First-principles data

When WGeSi2O8 (space group Pmmm) is calculated with optB86b-vdW (remark: doubtful: it includes the strain energy of another functional's geometry), the formation energy is -2.24 eV/atom.

We ran DFT (PBE) on TaLi2PO6 (space group P4/m) (2 GPa) and found that its volume is 9.6 Å³/atom.

When MgCd2ZnSe4 (space group P1) is calculated with PBE+D3(BJ), the formation energy is -0.72 eV/atom.

When Zn2CdMg2O5 (space group R3m) (uniaxial strain ε = -1.5% along [0001]) is calculated with DFT (PBEsol), the calculated band gap is 0.62 eV.

When NdEuSi9 (space group Pmmn) is calculated with PBE+U, the volume is 19.5 Å³/atom.

We ran DFT (PBEsol) on TiZrHf2O8 (space group I-4) ((100) biaxial strain, ε = -2.4%) and found that its hole mass (harmonic mean over directions) is 1.585 m_e and its mean in-plane stress, positive in tension is -10.64 GPa.

We ran rev-vdW-DF2 on Hf4SSe7 (space group P3m1) (biaxially strained by +2% in the (0001) plane, cell otherwise fixed) and found that its energy relative to the unstrained cell is 8.242 meV/atom and its mean in-plane stress, positive in tension is 2.644 GPa.

We ran r2SCAN+rVV10 on 2H-MoTe2 (uniaxial strain ε = +1.2% along [1-100]) and found that its hole mass (harmonic mean over directions) is 1.296 m_e, its energy relative to the unstrained cell is 1.335 meV/atom and its uniaxial stress, positive in tension is 1.377 GPa.

We ran DFT (PBE) on hcp Fe (space group P63/mmc) (remark: doubtful) and found that its lattice constant a is 2.458 Å, its lattice constant c is 3.886 Å, its density is 9.123 g/cm³, its mean distance to the nearest neighbour is 2.406 Å and its shortest distance from Fe to another atom is 2.406 Å. In experiments on Fe (α, bcc, Im-3m), the density is 7.87 g/cm³ (298 K).

When Sn4CuFe6 (space group R-3m) (20 GPa) is calculated with DFT-LDA, the density of states within about 0.4 eV of the Fermi level is 0.801 states/eV per atom, the spin polarisation near the Fermi level is -40.68 % and the largest spin moment on one atom is 1.670 μB.

When ZrHf2GeO8 (space group Pmm2) is calculated with DFT (PBE), the mean electron effective mass is 0.35 m_e.

When Ti2SrBaO6 (space group Cm) is calculated with DFT (PBEsol), the volume is 12.2 Å³/atom.